| compound | symmetry | theory | remark | calculated energy gap including spin-orbit interaction [eV] |
|---|---|---|---|---|
| Ho3WB7 | Cmcm | r2SCAN | 4f levels left out | 0.00 |
| TaRh2Pt3 | Fddd | r2SCAN | - | 0.00 |
| Nb2RhIr5 | Pbam | r2SCAN | - | 0.00 |
| AgBi2SnSe5 | Cmc21 | HSE06 | - | 0.00 |
| PtInSb | F-43m | HSE06 | - | 0.00 |
| Ni3InSn2 | P6/mmm | r2SCAN | - | 0.00 |
| Ca2Rh3IrAs4 | P-4m2 | HSE06 | - | 0.00 |
| ScRhPtIn | I-4m2 | r2SCAN | - | 0.00 |
| SrLa4Al4TiO15 | Cmmm | HSE06 | - | 4.22 |
| La4BiSb2As | P2/m | r2SCAN+rVV10 | - | 0.00 |
| Cs2Am3O6 | C2/m | r2SCAN | - | 0.00 |
| Cu2Te2Se | P-1 | HSE06 | - | 0.00 |